| formula | space group | system | method | result |
|---|---|---|---|---|
| orthorhombic Cd1 Cu2 S4 Si1 | Pmn2$_1$, no. 31 | neutral Cd monovacancy, Cd-rich | DFT (r2SCAN) | unrelaxed formation energy 2.32 eV; change of net moment 0.0 μB |
| monoclinic B3 O9 Rb1 Zn4 | P2/c, no. 13 | neutral O monovacancy, 4g site at (0.26, 0.11, 0.44), under O-rich conditions | DFT (r2SCAN) | unrelaxed formation energy 5.83 eV; change of net moment 0.0 μB |
| hexagonal Ba2 Ni1 Si3 | P$\bar{6}$2m, no. 189 | neutral Ba monovacancy, 3f position, fractional coordinates 0.29, 0, 0, Ba-rich chemical potential | DFT (r2SCAN) | unrelaxed formation energy 2.66 eV; change of net moment 0.0 μB |
| rhombohedral Cu3 Mg2 O6 Sb1 | R$\bar{3}$c, no. 167 | neutral Cu monovacancy, Cu-rich | DFT (r2SCAN) | unrelaxed formation energy 1.52 eV |
| trigonal Mg2 N2 Sr1 | P$\bar{3}$m1, no. 164 | neutral Mg monovacancy, Mg-rich | DFT (r2SCAN) | unrelaxed formation energy 5.53 eV; change of net moment 2 μB |
| Hf$_2$InC MAX phase | P6$_3$/mmc, no. 194 | neutral In monovacancy, In-rich | DFT (r2SCAN) | unrelaxed formation energy 3.12 eV |
| monoclinic Bi1 O9 Ta3 | P2$_1$/m, no. 11 | neutral O monovacancy, 4f position, fractional coordinates 0.27, 0.54, 0.47, O-rich chemical potential | DFT (r2SCAN) | unrelaxed formation energy 5.71 eV; change of net moment 0.0 μB |
| ZrRhSn | P-62c | neutral Rh vacancy, site 2b at 0 0 0.25, Rh-rich | DFT (r2SCAN) | unrelaxed formation energy 2.46 eV; change of net moment 0.0 μB |
| beta-Nb2C | P-31m | neutral C vacancy, site 1a at 0 0 0, C-rich | DFT (r2SCAN) | unrelaxed formation energy 2.80 eV; change of net moment 0.0 μB |
| orthorhombic Ge1 Te1 | Pnma, no. 62 | neutral Ge monovacancy, Ge-rich | r2SCAN+rVV10 | unrelaxed formation energy 0.72 eV; change of net moment 0.0 μB |
| orthorhombic Au3 Ga5 Sr2 | Ibam, no. 72 | neutral Au monovacancy, 4a site (0, 0, 0.25), Au-rich conditions | DFT (r2SCAN) | unrelaxed formation energy 1.35 eV |
| orthorhombic Ca1 Ir1 Sn2 | Cmcm, no. 63 | neutral Ca monovacancy, Ca-rich | DFT (r2SCAN) | unrelaxed formation energy 2.92 eV; change of net moment 0.0 μB |
| rhombohedral C1 Co1 O3 | R$\bar{3}$c, no. 167 | neutral C monovacancy, C-rich | r2SCAN+U | unrelaxed formation energy 9.99 eV; change of net moment 0.0 μB |
| La$_4$Ga$_2$O$_9$ cuspidine | - | neutral O monovacancy, in the oxygen-rich limit, 4e position at fractional coordinates 0.07, 0.75, 0.88 | DFT (r2SCAN) | unrelaxed formation energy 5.39 eV; change of net moment 0.0 μB |
| 2H-YCuO2 | P63/mmc | neutral O vacancy, O-rich | DFT (r2SCAN) | unrelaxed formation energy 6.02 eV; change of net moment 0.0 μB |
| triclinic Ba1 Co1 O7 P2 | P$\bar{1}$, no. 2 | neutral P monovacancy, Wyckoff position 2i (0.29, 0.69, 0.9), P-rich limit | r2SCAN+U | unrelaxed formation energy 16.07 eV; change of net moment 1 μB |
| trigonal B2 Ba1 F2 O6 Zn3 | P$\bar{3}$, no. 147 | neutral Ba monovacancy, Ba-rich | DFT (r2SCAN) | unrelaxed formation energy 12.62 eV; change of net moment 2 μB |
| monoclinic Bi2 Rh3 Se2 | C2/m, no. 12 | neutral Se monovacancy, Se-rich | DFT (r2SCAN) | unrelaxed formation energy 2.75 eV; change of net moment 0.0 μB |
| alpha-YSF | - | neutral F monovacancy, F-rich | DFT (r2SCAN) | unrelaxed formation energy 6.60 eV |
| tetragonal Ni1 P1 Rh1 | P4/nmm, no. 129 | neutral P monovacancy, P-rich | DFT (r2SCAN) | unrelaxed formation energy 4.06 eV; change of net moment 0.0 μB |
| chalcopyrite ZnSiSb$_2$ | - | neutral Zn monovacancy, Zn-rich | r2SCAN+rVV10 | unrelaxed formation energy 1.96 eV; change of net moment 0.0 μB |
| orthorhombic Ge4 La3 Rh4 | Immm, no. 71 | neutral Ge monovacancy, Wyckoff position 4i (0, 0, 0.45), Ge-rich limit | DFT (r2SCAN) | unrelaxed formation energy 2.36 eV; change of net moment 0.0 μB |
| LaAsTe | Pnma | neutral Te vacancy, Te-rich | r2SCAN+rVV10 | unrelaxed formation energy 3.42 eV; change of net moment 0.0 μB |
| tetragonal Ag1 La2 N1 Ru1 | P4/mmm, no. 123 | neutral Ag monovacancy, Ag-rich | DFT (r2SCAN) | unrelaxed formation energy 0.66 eV; change of net moment 0.0 μB |